First-principles data

Pd-Au compound Pd2Au7 (P-31m, No. 162)
functional: r2SCAN meta-GGA
heat of formation: -0.1 eV atom⁻¹

niobium(IV) oxide (Pa-3, No. 205)
functional: DFT (PBEsol)
heat of formation: -2.4 eV atom⁻¹
experiment: NbO2 (I41/a): formation enthalpy = -798.15 kJ/mol (298 K)

HgGaAlTe4 (mercury gallium aluminum telluride) (I-4, No. 82)
functional: rMS-RPBEl
heat of formation: -0.4 eV atom⁻¹

CuGaGe (copper gallium germanide) (P4/nmm, No. 129)
functional: r2SCAN meta-GGA
heat of formation: 0.0 eV atom⁻¹